Simulation summary

| Crystal | Symmetry | Case | Theory | Remark | Result |
|---|---|---|---|---|---|
| NaLiZnTe2 | P3m1 | - | GGA-PBEsol | - | mean atomic volume 25.5 Å3/atom |
| dicobalt boride | I4/mcm | Ni_Co, 1 out of 16 | PET-OMat-S (machine-learned potential) | - | energy of substitution 0.07 eV |
| Zr3CuAl3Si2 | P-62m | - | GGA-PBEsol | - | formation energy from the elements -0.68 eV atom⁻¹ |
| PtTe (101) | P4₂/mmc | 10.2 Å slab | HSE06 | - | EA 4.83 eV |
| LaIrAl₂ (11-20) | R3m | 4.4 Å slab | vdW-DF3-opt2 | doubtful: it includes the strain energy of another functional's geometry | surface energy 1.39 J/m2 |
| Ag₃La₂GaO₆ | C2/m | - | GGA-PBEsol | doubtful: the cell and its end members may not have kept one structure | energy relative to the composition-weighted average of AgGaO₂ and AgLaO₂ in their R-3m forms 94.69 meV/atom |
| Ba4CaInAl5 | P-6m2 | - | r2SCAN+SOC | - | DOS within ~0.4 eV of EF 0.551 states/eV per atom |
| V | - | (111) film, about 8 Å thick, with Ta for the outermost V | HISS | - | DOS within ~0.2 eV of EF 1.113 states/eV per atom |
| Sc₅Pt₄Zn (101) | P4/mmm | 13.0 Å slab | r2SCAN+rVV10 | - | workfunction 3.97 eV |
| TaCo₃ | I4/mmm | - | SevenNet-0 (machine-learned potential) | - | formation energy from the elements -0.23 eV atom⁻¹ |
| HfPd₂P₂ (11-20) | P-3m1 | 7.8 Å slab | LDA | - | DOS within ~0.2 eV of EF 0.556 states/eV per atom |
| MnAgZn (110) | P4/nmm | 7.9 Å slab | LDA | - | DOS within ~0.2 eV of EF 0.821 states/eV per atom |
| LaNiGe₂ | Pnma | - | r²SCAN | - | mean atomic volume 19.6 Å3/atom |
| Zn₅Se₂Te₃ | Imm2 | - | HSE12+SOC | - | theoretical band gap Eg 1.93 eV |
| Mg₄PdAu₂ | - | thin film exposing the (0001) face, thickness: approx. 15 Å, indexing: ordered cell | HSE06 | - | DOS within ~0.2 eV of EF 0.321 states/eV per atom |
| Ga₃AlP₂Sb₂ | P3m1 | P_Al[0], periodic cell with 32 atoms | HSE06 | - | DOS within ~0.4 eV of EF 0.147 states/eV per atom |